Simulation summary

rev-vdW-DF2 gives the reaction Al(N(CH3)2)2(dmap)* → Al(N(CH3)2)(dmap)* + N(CH3)2* on Al/Cu-terminated η2-CuAl(001) (axes b < c < a) (dmap: 1-dimethylamino-2-propoxide) an Al-N bond length in the transition state (breaking bond) of 3.42 Å, a modulus of the imaginary harmonic frequency of the transition structure on a rigid slab of 61 cm^-1, a Bader charge on the adsorbate in the transition state (net) of -1.61 e and a ZPE correction to the forward barrier of -0.08 eV.